| crystal | space group | system | theory | defect formation enthalpy ΔH_f [eV] |
|---|---|---|---|---|
| FePd2Cu | P4/mmm | neutral Pd vacancy, 32-atom cell, from the pure elements | PBEsol | 2.03 |
| Ca4 Mg1 Se5 | No. 166 | neutral selenium monovacancy (site 2 of 3), 40-atom cell, chemical potentials of the pure elements | HSE06 | 4.88 |